quartz-type GeO2, migration of the Al interstitial, path: the lowest for long-range travel along one line, charge +3 by HSE (remark: a rival form or path lies close; not checked against measurements) => migration volume (positive if pressure raises the barrier) -2.7 Å³, slope of the migration barrier with tensile biaxial strain in the (001) plane -5 meV/%, slope of the migration barrier with tensile strain under uniaxial stress along [100] (minimum over orientations) -20 meV/%, slope of the migration barrier with tensile strain under uniaxial stress along [100] (maximum over orientations) 12 meV/%